Simulation summary

crystal & system & functional & remark & result \\
\hline
N-vacancy defect near the interface of pseudomorphically strained Al0.25Ga0.75N on GaN(0001) & 1.6 Å into GaN from interface 1, Ga-face GaN (0001) / Al0.25Ga0.75N, 4-fold Ga coordination & HSE06 & one site in one model; this method missed its lab check & vertical trap level above EV of GaN, charge state 0 → -1 3.83 eV; structural relaxation energy after vertical charging, q = 0 to q = -1 0.68 eV; vertical trap level above EV of GaN, charge state -1 → 0 2.38 eV; structural relaxation energy after vertical charging, q = -1 to q = 0 0.77 eV; mass-weighted structural difference between the equilibrium geometries in charge states 0 and -1 3.0 amu^½ Å \\
O vacancy near the SiO2/GaN interface, polar faces of GaN & GaN(000-1)/a-SiO2, N face, interface 2, 1.4 Å into a-SiO2, site coordinated by 2 Si & HSE06 & one site in one model; a metastable level; this method missed its lab check; includes rebonding & vertical trap level above EV of GaN, charge state 0 → +1 -0.02 eV; structural relaxation energy after vertical charging, q = 0 to q = +1 1.30 eV; mass-weighted structural difference between the equilibrium geometries in charge states +1 and 0 9.2 amu^½ Å \\
an N vacancy near the interface of Al2O3 on GaN(0001) & 1.5 Å into the GaN from interface 1, the Ga face, (0001), of GaN against Al2O3, at a site bonded to 4 Ga & HSE06 & one site in one model; a metastable level; the defect moves or rebonds away from this site; includes a wider rearrangement of the stack; this method missed its lab check; includes rebonding & vertical trap level above EV of GaN, charge state +2 → +1 2.83 eV; structural relaxation energy after vertical charging, q = +2 to q = +1 1.91 eV; vertical trap level above EV of GaN, charge state +1 → +2 -0.31 eV; structural relaxation energy after vertical charging, q = +1 to q = +2 1.23 eV; mass-weighted structural difference between the equilibrium geometries in charge states +2 and +1 6.1 amu^½ Å \\
near-interface N dangling bond back-bonded to three Ga for Si3N4 on polar GaN faces & at a depth of 1.0 Å in GaN, measured from interface 2 between its N face (000-1) and Si3N4 & HSE06 & one site in one model; this method failed its lab check on Si and SiC & vertical trap level above EV of GaN, charge state 0 → -1 2.08 eV; structural relaxation energy after vertical charging, q = 0 to q = -1 0.70 eV; vertical trap level above EV of GaN, charge state -1 → 0 0.76 eV; structural relaxation energy after vertical charging, q = -1 to q = 0 0.62 eV; mass-weighted structural difference between the equilibrium geometries in charge states 0 and -1 1.9 amu^½ Å \\
V_Ga near the interface of pseudomorphic Al0.5Ga0.5N on GaN(0001) & 6.0 Å into the Al0.5Ga0.5N from interface 2, the N-face (000-1) of GaN against Al0.5Ga0.5N, site bonded to 4 N & HSE06 & one site in one model; a metastable level; a broken-symmetry spin state; this method missed its lab check & vertical trap level above EV of GaN, charge state +1 → 0 0.86 eV; structural relaxation energy after vertical charging, q = +1 to q = 0 0.39 eV; vertical trap level above EV of GaN, charge state 0 → +1 0.09 eV; structural relaxation energy after vertical charging, q = 0 to q = +1 0.38 eV; mass-weighted structural difference between the equilibrium geometries in charge states +1 and 0 1.3 amu^½ Å \\